First-principles data

RPBE on rescaled PBEsol geometries run on Ni in Fm-3m, no. 225, unsupported nanowire of diameter 0.87 nm with its axis along [110], made, 14 atoms/cell, 300 K, I ∥ wire axis (remark: not checked against measurements) finished: Sharvin conductance = 12.8 G₀, G_ballistic/A = 1.59 ×10¹⁵ S/m², Sharvin conductance per unit area relative to the bulk value = 0.913, fraction of bulk conductivity at the same constant scattering time = 0.939, percentage of ballistic conductance carried by majority-spin electrons = 34 %
r2SCAN with HSE06 band edges run on GeSi3 in P-4m2, Mg on Si's site, an ordered alloy, on the 2g site with 2 Si + 2 Ge neighbours at a mean 2.38 Å (remark: a charge may not be stable; a further charge may be stable; this method missed its lab check) finished: maximum stable charge state = 0.00 e, minimum stable charge state = -2 e
rev-vdW-DF2 run on AlH3(N(CH3)3) adsorbed on Al/Ni-terminated NiAl(110) precovered with 3.7 (Cp) per nm², supercell area of 1.64 nm² (remark: this method missed its lab check on clean surfaces; the layer rearranges into a higher form than its reference, and a lower one may exist) finished: E_ads (negative if bound) = -1.08 eV
DFT-PBEsol run on rock-salt MgO with 1 Hf for Mg and 1 Mg vacancy in 16 formula units, lowest arrangement found, stress-free, space group I4/mmm, pseudocubic axes a ≤ b ≤ c (remark: the same calculation in r2SCAN+rVV10 missed its lab check) finished: soft-mode frequency along the a axis = 252 cm⁻¹, soft-mode frequency (E ∥ b) = 252 cm⁻¹, frequency of the c-polarised soft phonon = 277 cm⁻¹, ratio of the soft-mode dielectric strength to the ionic permittivity along a = 0.16, ratio of the soft-mode dielectric strength to the ionic permittivity along b = 0.16, relative weight of the soft mode in the phonon part of the permittivity (E ∥ c) = 0.41
rev-vdW-DF2 run on a 2-atom Pd cluster on α-cristobalite SiO2(101) with 4.9 F per nm², lowest form found, unreacted with the surface (remark: the same calculation in r2SCAN+rVV10 missed its lab check; an atom lies within the surface) finished: binding energy per atom relative to isolated adatoms (positive = bound) = 0.41 eV, detachment energy of one atom to an isolated adatom = 0.81 eV
transition-state theory on r2SCAN+rVV10 run on Ge(100)-(2×1), with one H on each dimer atom, reaction Ge-H* + WF6 → Ge-F* + WHF5 (ligand's swap with surface hydrogen), 1.28 nm² cell (remark: not checked against measurements; a higher saddle may lie on the way; the products lie above the transition state) finished: log10 of the rate constant in s⁻¹ from the adsorbed state at 300 °C = 2.8, log10 of the rate constant in s⁻¹ from the adsorbed state at 400 °C = 4.1
binary-encounter-Bethe (BEB) theory on Hartree-Fock orbitals with an ωB97M-V threshold run on gaseous Fe(CO)4(PMe3), name: tetracarbonyl(trimethylphosphine)iron (remark: not checked against measurements; its ionization threshold is unsure) finished: Maxwell-averaged electron ionisation rate coefficient ⟨σv⟩ at Te = 2 eV = 7.1e-16 m³/s, Maxwell-averaged electron ionisation rate coefficient ⟨σv⟩ at Te = 3 eV = 4.2e-15 m³/s, Maxwell-averaged electron ionisation rate coefficient ⟨σv⟩ at Te = 5 eV = 2.5e-14 m³/s, Maxwell-averaged electron ionisation rate coefficient ⟨σv⟩ at Te = 10 eV = 1.4e-13 m³/s
DFT-PBEsol run on Ta ad-cluster of 6 atoms on Pt(111), most favorable adsorption geometry found, cluster unreacted with the surface (remark: the same calculation in r2SCAN+rVV10 missed its lab check; a larger cell may hold a lower, longer shape; rests on an intact structure that is metastable against reacting with the surface) finished: binding energy per atom relative to isolated adatoms (positive = bound) = -0.35 eV, detachment energy of one atom to an isolated adatom = -0.34 eV, energy per atom relative to the bulk metal = 0.56 eV, mean adsorption energy per atom relative to free atoms (positive = exothermic) = 8.37 eV, E_4 + E_2 − EN (adsorbed clusters, N the total number of atoms) = 0.28 eV, E_3 + E_3 − EN (adsorbed clusters, N the total number of atoms) = 0.62 eV
DFT-r2SCAN run on In-Ga-Zn oxide (amorphous, 1:3:6 metal atomic ratio), O atom (bonded to 1 In and 2 Zn; 3.76 Å from the defect) at an O vacancy holding one H (charge +1; as H on metal; the missing O was bonded to 4 Zn; nearest metals Zn at 2.0 Å, Zn at 2.0 Å, Zn at 2.9 Å, Zn at 2.9 Å and Zn at 3.3 Å) (remark: such values missed their lab check; a learned potential made the glass) finished: ¹⁷O QCC (C_Q) = 5.10 MHz, quadrupolar asymmetry parameter ηQ = 0.14
r2SCAN+rVV10//rev-vdW-DF2 run on IrCl(CO)3 on C2H5-precovered Ir(111) (3.9 C2H5/nm²), supercell area of 1.03 nm² (remark: the same calculation in rev-vdW-DF2 missed its lab check on clean surfaces; the layer rearranges into a higher form than its reference, and a lower one may exist; an adsorbed state may be short-lived; it may split as it lands) finished: E_ads (negative if bound) = -3.28 eV, E_ads − E_ads(clean surface), positive if weaker = 0.68 eV
HSE06//r2SCAN+rVV10 run on partially I-substituted Si(110):H (one H per top Si atom, 0.8 H nm⁻² exchanged for I), 1.25 nm² supercell (remark: r2SCAN+rVV10 missed its lab check on level shifts) finished: E_vac(modified) − E_vac(unmodified), each relative to the potential deep in the slab = 0.18 eV
DFT-r2SCAN run on V_Si near the interface of HfO2-capped SiO2 on Si0.75Ge0.25(001) strained to Si, 1.7 Å deep in Si0.75Ge0.25, measured from interface 1 (upper (001) face of Si0.75Ge0.25 against SiO2), 1 Ge + 3 Si neighbours (remark: one site in one model; shallow levels aren't counted; a nearby site is lower; a lower state of another sort isn't counted; includes a wider rearrangement of the stack) finished: equilibrium charge state with EF = E_VBM of Si0.75Ge0.25 = 0.00 e, stable charge state at the CBM of Si0.75Ge0.25 = -1 e
DFT (LDA) run on antipolar orthorhombic Pbca Hf0.5Zr0.5O2 with a strontium cation fraction of 3.12% and a compensating oxygen-vacancy concentration of 1.56% of O sites, εxx = εyy = -1% referred to the polar phase's (001) plane, this phase's own lowest-energy orientation, one SQS realization, Zr16Hf15SrO63 (remark: not checked against measurements) finished: ΔE vs. polar Pca21 film = -18.8 meV per formula unit
HISS run on HfZrO4 in Pc, no. 7, substitutional Ag on the Hf site (Ag_Hf), M_tot = 2 μ_B at q = +1, M_tot = 1 μ_B at q = 0, metastable state at q = 0 (remark: the same atoms are lower as another defect; the host itself traps this carrier about as well; this method missed its lab check) finished: (+/0) level relative to the valence band maximum = 1.08 eV, donor ionization energy (+/0) = 5.41 eV
DD-RSH-CAM run on cubic ZnS, substitutional Zr on the Zn site (Zr_Zn) finished: emission linewidth at 300 K for hole capture by the +1 charge state = 0.37 eV
DFT-r2SCAN run on In-Ga-Zn oxide (amorphous, 2:3:1 metal atomic ratio), H atom (of a hydroxyl; nearest O at 0.971 and 2.47 Å; its O has Zn at 2.23 Å (which has 5 O), Ga at 2.32 Å (5 O), In at 2.39 Å (6 O), In at 2.45 Å (6 O)) at an O vacancy holding two H (charge +2; as one H on metal and a hydroxyl; the missing O was bonded to 1 In and 2 Ga; nearest metals Ga at 1.9 Å, In at 2.1 Å, Ga at 2.5 Å, In at 3.1 Å and Ga at 3.5 Å) (remark: such values missed their lab check, which had only other elements; a learned potential made the glass) finished: ²H quadrupole coupling constant C_Q = 0.287 MHz, quadrupolar asymmetry parameter ηQ = 0.01
DFT-r2SCAN run on H segregated at the Σ5 (310)[001] symmetric tilt grain boundary in bcc W, 1 solute atom per 0.79 nm² (remark: this method missed its lab check) finished: minimum segregation energy over all sites, relative to an interstitial site in bulk W (negative if bound) = -1.03 eV
HSE06 ΔSCF on r2SCAN+rVV10 geometries run on hydroxylated anatase TiO2(001), with 4.7 terminal OH per nm², C atom (bonded to 2 H and 2 C; one of 4 alike) of intact adsorbed HexSH, coverage 0.78 per nm² (remark: its lab check passed, but had no case like this; the real surface's full reconstruction is left out) finished: C 1s BE (vs. E_vac of the adsorbate-free surface, one-point calibration to experiment) = 289.88 eV
ωB97M-V/SMD//B3LYP-D4 with no outer waters run on aqueous conversion of [Ce(CH3O3S)(H2O)8]²⁺ (tricapped trigonal prismatic, doublet, ligand bound by 1 sulfuryl O) to [Ce(CH3O3S)(H2O)7]²⁺ (square antiprismatic, doublet, ligand bound by 1 sulfuryl O), balanced by liquid water; ligand, in any protonation state: methanesulfonate (remark: not checked against measurements) finished: ΔG⦵ at 25 °C = -1.9 kJ/mol
transition-state theory with Eckart tunneling on ωB97M-V//ωB97X-D3(BJ) run on the gas-phase ligand exchange GaH(CH3)2 + AlH3 → GaH2(CH3) + AlH2(CH3) (remark: not checked against measurements; in ωB97M-V at 300 °C it's limited by collisions, so only an upper bound; overstated, as the saddle lies below the reactants) finished: log10 of the high-pressure-limit rate constant (cm³ molecule⁻¹ s⁻¹) at 100 °C = -9.3, log10 of the high-pressure-limit rate constant (cm³ molecule⁻¹ s⁻¹) at 200 °C = -9.3, log10 of the high-pressure-limit rate constant (cm³ molecule⁻¹ s⁻¹) at 300 °C = -9.4, log10 of the high-pressure-limit rate constant (cm³ molecule⁻¹ s⁻¹) at 400 °C = -9.6
DD-PBE0 on HSE06 geometries run on rutile SnO2, substitutional Tc on the Sn site (Tc_Sn), charge +1, spin 1, about C2h symmetry, nucleus: Sn with 6 O at 2.05 to 2.14 Å, 3.73 Å from the atom with the most spin, mean of 4 alike (remark: the isotropic part lacks core polarization) finished: a_iso(¹¹⁹Sn) = -35.2 MHz, anisotropic ¹¹⁹Sn hyperfine coupling constant b (A∥ = a + 2b) = -2.78 MHz
r2SCAN+rVV10 run on wurtzite Ga0.67Sc0.33N(0001) capacitor with short-circuited Pd(111) electrodes, abrupt-interface single-domain slab with 8 cation planes, minority cations forming ordered zigzag chains, film lattice imposed in plane on fcc Pd, polarization directed toward higher plane numbers (remark: not checked against measurements) finished: out-of-plane polar off-centering of cations relative to anions in cation plane 7 = 0.58 Å, out-of-plane polar off-centering of cations relative to anions in cation plane 8 = 0.63 Å
DFT-HSE06 run on cubic BAs, substitutional Sc on the B site (Sc_B), total spin moment of 1 μB in the +1 charge state and 0 μB in the 0 charge state (remark: it has rearranged away from the named sites; such values missed their lab check) finished: ħω_eff, charge state q = +1, along the +1/0 configuration coordinate = 17 meV, relaxation energy in charge state 0, from the equilibrium geometry of charge state +1 = 0.41 eV, Huang-Rhys parameter for charge state 0, from the relaxed geometry of charge state +1 = 22, ħω_eff, charge state q = 0, along the +1/0 configuration coordinate = 18 meV, emission bandwidth at 0 K for electron capture by a center of charge +1 = 0.09 eV
DD-PBE0 on HSE06 geometries run on rock salt MgO, substitutional Cr on the Mg site (Cr_Mg), charge 0, spin 2, about D4h symmetry, nucleus: Cr with 6 O at 2.07 to 2.20 Å, part of the defect and with the most spin finished: spin-up minus spin-down electron count in the atom's Voronoi cell = 3.678 electrons